Computed values

Within PET-OMat-S (machine-learned potential), the (110) face of SnSSe (I4₁md, no. 109) (t_film = 7.9 Å) is found to have a surface energy of 0.25 J/m². A neutral As-on-Sb antisite defect (site 2 of 3) in Ga₄In₂Sb₃As₃ (P3m1, no. 156) (supercell of 36 atoms) was studied in DFT-PBE, where its mean outward shift of the defect site's first shell of neighbours equals -0.142 Å and its largest shift of a host atom equals 0.173 Å. Within DFT (LDA), an In substitutional on Ge (4-fold site) in ordered Sn₁.₅Ge₁.₅N₄ (R3̄m, no. 166) (1 out of 6) (remark: doubtful) is found to have a net spin moment of the cell of 0.000 μB and a largest spin moment on one atom of 0.000 μB. Within DFT-PBEsol, the (10-10) surface of wurtzite InN (P63mc) (9.3 Å film) is found to have an ionization potential of 5.26 eV.